Formula & Space group & System & Method & Electron affinity [eV] \\
\hline
CaCl6Mg2 & - & two-dimensional structure & PBE+D3(BJ) & 2.6 \\
CdHgTe3Zn (11-20) surface & P3m1 & film thickness 6.7 Å & HSEsol & 3.6 \\
MnBi2Te4 & R-3m & sheet, 1 layer & DFT-LDA & 4.2 \\
Cd2SeTe & P3m1 & (11-20) surface, 11.1 Å film & GGA-PBE & 4.1 \\